Calculated properties

[r2SCAN meta-GGA] VHfTaC3 (No. 107), (110) surface plane, slab thickness = 6.6 Å: WF = 3.42 eV
[DFT-LDA] In5GaP6 (No. 21), V_In (q = 0) (site 3 of 3), 24 atoms per supercell, pure elements as reference (remark: doubtful: it includes the strain energy of another functional's geometry): formation energy = 4.22 eV
[SOGGA11-X] CuInAl4O8 (F-43m) (remark: doubtful): calculated max. energy gap near EF = 3.985 eV
[r2SCAN+D3(BJ)] V2Pt2SSe7 (Pm), neutral S-on-Se antisite (site 7 of 7), 24-atom cell: mean outward NN displacement Δr around the defect = -0.240 Å, displacement d_max of the most displaced host atom = 0.560 Å
[GGA-PBEsol] Co2CuAl2 (I4/mmm): DOS near EF (about ±0.4 eV) = 0.739 states/eV per atom, spin polarization P close to the Fermi level = -51.98 %, maximum atom-resolved spin moment = 1.208 μB
[r2SCAN meta-GGA] PdSnF6 (No. 163), Bi_Pd, 16.7% Bi substitution (remark: doubtful: the average over energy may be far from the value at the Fermi level itself, and can even change the other way): DOS near EF (about ±0.4 eV) = 0.481 states/eV per atom
[DFT-LDA] oP10-CrB4, (001) surface plane, slab thickness = 8.5 Å: total magnetic moment per atom = 0.09 Bohr magnetons per atom
[r2SCAN meta-GGA] LuScO3 (Pnma), (100) surface, 5.6 Å film: ionization potential (IP) = 5.92 eV
[HSE06 hybrid DFT] LiSn3BiTe5 (R3m): calculated bandgap = 0.53 eV
[GW (G₀W₀@r2SCAN)] Ag3SbO4 (No. 91): calculated bandgap = 1.00 eV
[r2SCAN meta-GGA] ZrGa2Al3, (001) film, about 12 Å thick (on the ordered crystal's own axes), with Ge for the outermost Al: WF = 4.17 eV
[GGA-PBEsol] RhNi (I41/amd), (100) surface, 3.6 Å film: WF = 5.18 eV
[RS-DDH] Ra2MgSb2 (No. 72): calculated max. energy gap near EF = 1.236 eV, calculated energy gap between occupied and unoccupied states = 1.236 eV
[r2SCAN meta-GGA] Rh2AgAu3Zn6 (No. 107): isotropic aggregate VS = 1.824 km s⁻¹, Debye temperature derived from elastic moduli = 249.2 K
[HSE06 hybrid DFT] HfSn2SiO8 (No. 71), (010) surface plane, slab thickness = 9.8 Å: average nearest-neighbor distance ⟨dNN⟩ = 1.901 Å, height difference between the highest and lowest nuclei in the film = 8.824 Å, minimum atomic pair distance r_min = 1.689 Å
[PBEsol+D3(BJ)] Ca2GeP2 (Cmc21) (remark: doubtful: the gap is so narrow that the bands may be crossed or inverted): calculated bandgap = 0.10 eV
[GGA-PBEsol] A15 Nb3Si (No. 223), Hf_Nb, 1 of 24 replaced: DOS near EF (about ±0.4 eV) = 1.070 states/eV per atom
[r2SCAN meta-GGA] RbNaS (No. 129), (100) surface plane, slab thickness = 7.0 Å: electron affinity (EA) = 1.64 eV
[GGA-PBEsol] Ti5NbC3N3 (No. 156), F_N (site 3 of 3), 1 of 12 replaced: DOS near EF (about ±0.4 eV) = 0.341 states/eV per atom
[r2SCAN+D3(BJ)] 2H-NbS2, Se_Nb, 1 of 8 replaced (remark: doubtful: the cells may differ in a second way, such as a distortion that only some of them made, so their differences needn't come from the stated change): DOS near EF (about ±0.4 eV) = 0.510 states/eV per atom
[r2SCAN+SOC] Ba2S (P4/nmm), neutral Ba vacancy (13-fold site), 24-atom cell: DOS near EF (about ±0.4 eV) = 0.805 states/eV per atom
[DFT-LDA] TaFe4Zn (F-43m): DOS near EF (about ±0.4 eV) = 0.937 states/eV per atom, spin polarization P close to the Fermi level = -14.93 %, maximum atom-resolved spin moment = 1.334 μB
[HSE06 hybrid DFT] MgTiZn2, (110) slab, thickness ~9 Å, Al replacing the outermost Mg atoms: calculated bandgap = 0.00 eV
[GGA-PBEsol] Ba2LaTi2O7 (I4/mmm): DOS near EF (about ±0.4 eV) = 0.302 states/eV per atom
[DFT-LDA] In7AlP2As6 (No. 25), Sb_P (next to 4 In), 1 of 4 replaced (remark: doubtful: it includes the strain energy of another functional's geometry): substitution energy = 0.56 eV
[r2SCAN+D3(BJ)-ATM] YRuRh2C (No. 123), Ru_Rh (q = 0), 30-atom simulation cell: DOS near EF (about ±0.4 eV) = 0.503 states/eV per atom
[r2SCAN meta-GGA] Na2TlBiI6 (No. 146), H_i (q = 0), 30 atoms per supercell, pure elements as reference: formation energy = 1.68 eV
[PET-MAD-S 1.6 (machine-learned potential)] Y6MoSb2 (P-62m), (10-10) surface, 21.0 Å film: surface energy σ = 0.94 J m-2
[HSE06 hybrid DFT] Au2AgZn, (110) slab, thickness ~10 Å, In replacing the outermost Ag atoms: WF = 4.53 eV
[DFT-LDA] Ti (No. 166): DOS near EF (about ±0.2 eV) = 1.302 states/eV per atom, average vF = 2.658 10⁵ m/s
[HISS] A15 Nb3Te, In_Nb, 1 of 24 replaced: DOS near EF (about ±0.4 eV) = 0.427 states/eV per atom
[GGA-PBEsol] Sn2Si5C6Ge (P1), neutral Si-on-Sn antisite (next to 2 C), 28-atom cell, from the pure elements: formation energy = -1.59 eV